HSE06 hybrid DFT predicts that interstitial O near the interface of amorphous HfO2 on amorphous In3GaZn2O8 (1.0 Å into the amorphous HfO2 from interface 1, bonded to 1 In + 2 O at charge +2, bonded to 1 Hf + 1 In + 1 Zn at charge -2) (remark: one site in one model; a metastable level; this method missed its lab check) has an ε(-1/-2) − E_VBM, a-In3GaZn2O8 of 1.21 eV, an E_CBM(a-In3GaZn2O8) − ε(-1/-2) of 1.05 eV, an ε(-1/-2) − E_VBM, a-HfO2 of 1.64 eV and an E_CBM(a-HfO2) − ε(-1/-2) of 3.92 eV.
HISS predicts that near-interface oxygen vacancy in a-Al2O3/a-In3GaZn2O8 (2.1 Å into the amorphous Al2O3 from interface 2, at a site bonded to 2 Al) (remark: one site in one model; a metastable level in HSE06; the same calculation in HSE06 missed its lab check) has an ε(+1/0) − E_VBM, a-In3GaZn2O8 of 3.06 eV.